Calculated properties

Crystal, Symmetry, Case, observed, Theory, Remark, Result
stannite Cu₂GeHgS₄, -, -0.75% uniaxial deformation along [110], "unstrained Cu2GeHgS4 (high-temperature orthorhombic, Pmn21): band gap = 1.6 eV", PBEsol+D3(BJ), doubtful: the gap is so narrow that the bands may be crossed or inverted, computed E_g^dir 0.060 eV
Al5P2As3, I-4m2, "+2% biaxial strain in the (110) plane, other dimensions held", -, DFT-PBEsol, -, computed E_g^dir 1.455 eV
Cd₅HgS₆, No. 157, -, -, SOGGA11-X, -, computed E_g^dir 3.667 eV
O1-NiO₂, -, +0.8% uniaxial deformation along [1-100], -, HSE06+D3, -, computed E_g^dir 2.796 eV; total energy per atom referenced to zero strain 0.705 meV per atom; uniaxial tensile stress (negative in compression) 2.895 GPa